First-principles data

* monoclinic Ag₂ZnSnS₃Te [Cm]: HSE enthalpy of formation -0.43 eV/atom
* hexagonal HfB₂: BEEF-vdW enthalpy of formation -1.02 eV/atom; vs measured: formation enthalpy = -80 kcal/mol (298 K)
* monoclinic NaInSe₂ [C2]: PET-MAD-S 1.6 (machine-learned potential) enthalpy of formation -0.98 eV/atom
* orthorhombic Hg₃SSe₂ [Cmc2₁]: SOGGA11 enthalpy of formation -0.23 eV/atom
* tetragonal Li₂Mg₂SbP [P4mm]: PET-OMat-S (machine-learned potential) enthalpy of formation -0.53 eV/atom
* rhombohedral Ti₆CN₅ [R32]: PET-OMat-S (machine-learned potential) enthalpy of formation -1.25 eV/atom
* cubic Nb₂CrMn [Fm3̄m]: LDA enthalpy of formation -0.03 eV/atom
* cubic Y₂AuPd [Fm3̄m]: LDA+SOC (remark: doubtful: it includes the strain energy of another functional's geometry) enthalpy of formation -0.85 eV/atom
* orthorhombic TiTaSi₂ [Pmc2₁]: vdW-DF3-opt1 (remark: doubtful: it includes the strain energy of another functional's geometry) enthalpy of formation -0.60 eV/atom
* monoclinic CsBeBrCl₂ [Cc]: r²SCAN enthalpy of formation -1.88 eV/atom
* TiVAl2 [P4/mmm]: MACE-MPA-0 (machine-learned potential) enthalpy of formation -0.30 eV/atom
* tetragonal CaAuZn₂Ge [I4mm]: r²SCAN enthalpy of formation -0.51 eV/atom
* CsInCl3 [R-3]: r²SCAN enthalpy of formation -1.73 eV/atom
* tetragonal SrCuSi₃ [I4mm]: GGA-PBEsol enthalpy of formation -0.35 eV/atom
* trigonal CsRbZn₂Sb₂ [P3̄m1]: PBEsol+D3(BJ) enthalpy of formation -0.34 eV/atom
* rhombohedral Ga₄AlN₂P₃ [R3m]: PET-MAD-S 1.6 (machine-learned potential) enthalpy of formation -0.40 eV/atom
* tetragonal NaBTiO₄ [I4̄]: RPA@r2SCAN enthalpy of formation -2.73 eV/atom
* monoclinic InGa₂AlP₄ [C2/m]: OFR2 (remark: doubtful: it includes the strain energy of another functional's geometry) enthalpy of formation -0.07 eV/atom
* tetragonal TiAu₄ [I4/m]: LDA enthalpy of formation -0.34 eV/atom
* monoclinic As₂SSe₂ [C2/m]: PET-OMAD-S+D3(BJ) (machine-learned potential) enthalpy of formation -0.16 eV/atom
* RbNa2H3 [Immm]: r2SCAN+D3(BJ) enthalpy of formation -0.29 eV/atom
* tetragonal TiMo₂Cr [P4/mmm]: RPA@r2SCAN enthalpy of formation 0.01 eV/atom
* monoclinic BiSb₃Se₄Te₂ [Pm]: PET-OMat-S+D3(BJ) (machine-learned potential) enthalpy of formation -0.23 eV/atom
* Cu2ZrS3 [C2/m]: AM05 (remark: doubtful: it includes the strain energy of another functional's geometry) enthalpy of formation -0.84 eV/atom
* MnGe4S2Se3 [R3m]: r²SCAN (remark: not the ground state) enthalpy of formation -0.31 eV/atom
* Ru2RhAg [Pmmm]: GGA-PBEsol enthalpy of formation 0.40 eV/atom
* orthorhombic Nb₃VCN₂ [Immm]: HSE enthalpy of formation -0.92 eV/atom
* orthorhombic MgGe₂O₅ [Cmcm]: GGA-PBEsol enthalpy of formation -1.97 eV/atom
* orthorhombic TiTaNb₆ [Amm2]: SevenNet-0 (machine-learned potential) enthalpy of formation 0.00 eV/atom
* Re3Ru5 [P-6m2]: r2SCAN-L (remark: doubtful: it includes the strain energy of another functional's geometry) enthalpy of formation -0.05 eV/atom
* orthorhombic La₂PtCu [Amm2]: LDA (remark: doubtful: it includes the strain energy of another functional's geometry) enthalpy of formation -0.61 eV/atom
* orthorhombic Sr₂MnO₃ [Immm]: r2SCAN+rVV10 enthalpy of formation -2.74 eV/atom